DFT results

* clean Ir(111), surface Ir atom (bonded to 9 Ir, and to Si of the adsorbate; level with the adsorbate-free surface's top heavy atom; one of 2 alike) beside reacted SiBr4 (split into Br2Si (on Ir) and 2 × Br (on Ir)), adsorbed at an areal density of 0.98/nm²: r²SCAN+rVV10 (remark: other products may be lower) length of the shortest iridium–iridium bond 2.69 Å, maximum bond distance r$_{max}$(Ir–Ir) 2.79 Å, bond length between surface Ir and adsorbate Si 2.30 Å